Calculated properties

compound; case; method; remark; reverse activation energy relative to the adsorbed products [eV]
amorphous Si3N4 with 4.3 NH2 and 4.3 NH per nm²; etch step (*N)3Si(NH2) + HF(g) + H2O(g) → (*N)2SiF(NH2) + *NH + H2O(g) (HF breaking the Si-N back bond, with H2O as the proton's relay), at the Si that starts bonded to N at 1.72, N at 1.75, N at 1.77 and N at 1.77 Å, whose 1.77 Å bond breaks, 1.16 nm² cell; HSE06-D3(BJ)//r²SCAN+rVV10; "r2SCAN+rVV10 missed its lab check on barriers; a higher saddle may lie on the way; a lower path may exist; its edge-sharing tetrahedra may be unusually reactive; one patch of a glass that a learned potential made; one site of one small amorphous model; the product has a lower form; the surface is metastable, as it has a lower form"; 1.97